Computed values

Formula	Space group	Case	Functional	Remark	Result
Sc2Pd3ZnSi4	P-4m2, #115	-	HISS	-	density of states within about 0.2 eV of the Fermi level 0.227 states/eV per atom
Mn2Fe5Pt3	P2/m	on the lattice of Mn2Fe5Ni3	rev-vdW-DF2	-	net magnetic moment 0.41 μB per atom
MgCd3Te4	P-4m2, #115	-	HSE06	-	volume 35.0 Å³ per atom
Mg3LaPr2Ag3	Amm2, #38	-	SevenNet-l3i5 (machine-learned potential)	-	lowest optical phonon at the zone centre (negative if imaginary) 50.70 cm⁻¹
LuTiNO2	Imma, #74	-	MACE-MPA-0 (machine-learned potential)	-	volume 11.3 Å³ per atom
Mg5TeSe4	Immm, #71	+2% biaxial strain parallel to (100), zero out-of-plane strain	HSE06	doubtful	mean electron effective mass 0.28 electron masses
Sb2S3	R-3c, #167	-	HSE06+BSE	-	median energy of the optical transitions 3.689 eV
CdScPdNi	P-43m, #215	-	r2SCAN	-	formation energy -0.47 eV per atom
KAgPtF6	P312, #149	-	PET-MAD-S 1.6 (machine-learned potential)	-	bulk modulus 25 GPa
Ca2CoCuN2	Pmmm, #47	-	PET-OMat-S (machine-learned potential)	-	formation energy -0.60 eV per atom
SnPb3O6	R3, #146	-	rev-vdW-DF2	-	bulk modulus 55 GPa
Fe5Pt4Mn	P4/mmm, #123	-	r2SCAN	-	elastic constant C13 145.6 GPa; elastic constant C33 237.2 GPa; elastic constant C44 108.6 GPa; largest spin moment on one atom 3.595 μB; Poisson's ratio (Hill average) 0.307; longitudinal speed of sound in a polycrystal 4.725 km/s
Nb2Re2S7Te	Pm	-	vdW-DF3-opt1	-	hole mass (harmonic mean over directions) 1.079 m_e
Lu6ZnAl5	Cmmm, #65	-	BEEF-vdW	-	density of states within about 0.4 eV of the Fermi level 0.473 states/eV per atom
MgCoGe	P4/nmm, #129	-	vdW-DF2	-	elastic constant C33 145.2 GPa; elastic constant C44 30.42 GPa; Poisson's ratio (Hill average) 0.298; longitudinal speed of sound in a polycrystal 4.982 km/s; transverse speed of sound in a polycrystal 2.671 km/s; elastic Debye temperature 348.3 K
NbSTe	F-43m	on the lattice of PtSTe	mBEEF	-	density of states within about 0.4 eV of the Fermi level 0.624 states/eV per atom
Ni2Pd2Sn3	Amm2, #38	fixed Ni2Cu2Sn3 cell	r2SCAN	-	bulk modulus 140 GPa
Sn3TiTeSe7	Cm	-	LDA	-	density of states within about 0.4 eV of the Fermi level 0.435 states/eV per atom
Ta5WCr4	P4/mmm, #123	under 3 GPa	r²SCAN+rVV10	-	density of states within about 0.2 eV of the Fermi level 0.920 states/eV per atom
LiICl2	P63/mmc	at 1 GPa	r2SCAN	-	hole mass (harmonic mean over directions) 0.840 m_e; median energy of the optical transitions 6.470 eV
SrRu2Ga5	Immm	+1.5% shear strain between [010] and [100]	HSE06	-	density of states within about 0.2 eV of the Fermi level 0.410 states/eV per atom; energy relative to the unstrained cell 0.637 meV/atom; shear stress 0.719 GPa
ZrI2	P-3m1	-	PET-MAD-S 1.6 (machine-learned potential)	doubtful: it includes the strain energy of another functional's geometry	energy relative to the R3m structure 99.58 meV/atom
TaPt3	I4/mmm	-	MACE-MPA-0 (machine-learned potential)	-	lowest optical phonon at the zone centre (negative if imaginary) 77.47 cm⁻¹
CuGaC4N4	P-43m, #215	-	v2-sregTM	-	mean electron effective mass 2.32 electron masses